Within r2SCAN, the (001) surface of ScHf4N4 [I4/m] (9.0 Å film) is found to have an average nearest-neighbor distance of 2.165 Å, a vertical distance between the film's topmost and bottommost nuclei of 6.834 Å and a min. internuclear distance of 2.119 Å.
The (110) surface of Ag7Al3 [Pmm2] (4.7 Å film) was studied in r2SCAN, where its average nearest-neighbor distance equals 2.760 Å, its vertical distance between the film's topmost and bottommost nuclei equals 2.485 Å and its min. internuclear distance equals 2.703 Å.
The (001) surface of tetragonal VZrSb [I4/mmm] (14.3 Å slab) was studied in r2SCAN, where its average nearest-neighbor distance equals 2.803 Å, its vertical distance between the film's topmost and bottommost nuclei equals 11.36 Å and its min. internuclear distance equals 2.752 Å.
The (001) surface of orthorhombic NiIr2 [Immm] (11.7 Å slab) was studied in r2SCAN, where its average nearest-neighbor distance equals 2.535 Å, its vertical distance between the film's topmost and bottommost nuclei equals 10.24 Å and its min. internuclear distance equals 2.477 Å.